CaZrIr4Si4 (P4/mmm), Bi_{Si} center (site 2 of 2), 1/16 substitution
functional: DFT-LDA
DOS within ~0.4 eV of EF: 0.323 states/eV per atom